Crystal & Symmetry & Method & Remark & Electron effective mass [m_0] \\
\hline
RbCu$_{2}$AgTeSe & #8 & r2SCAN & - & 0.41 \\
Zn$_{3}$SeTe$_{2}$ & #119 & LDA & - & 0.09 \\
Zn$_{2}$HfSnO$_{6}$ & #14 & r2SCAN+D3(BJ) & - & 0.29 \\
ordered ZnGeP$_{1.5}$Sb$_{0.5}$ & #5 & PBEsol & doubtful & 0.09 \\
strontium zinc oxide (SrZnO$_{2}$) & #166 & PBEsol+D3(BJ) & - & 0.26 \\
CdAl$_{4}$Sb$_{4}$Te & #160 & optB86b-vdW & - & 0.09 \\
Rb$_{4}$HClBr$_{2}$ & #10 & N12-SX & doubtful & 1.28 \\
LuAlBr$_{6}$ & #5 & optB88-vdW & - & 0.60 \\
Cu2ZnGeSe4 & I-4 & r2SCAN & - & 0.06 \\
Sn$_{2}$Te$_{5}$ & #12 & WC & doubtful & 0.15 \\
KTlAu$_{4}$Nb$_{2}$S$_{8}$ & #6 & r2SCAN & doubtful & 0.91 \\
RbCuSe & P-6m2 & r2SCAN & - & 0.12 \\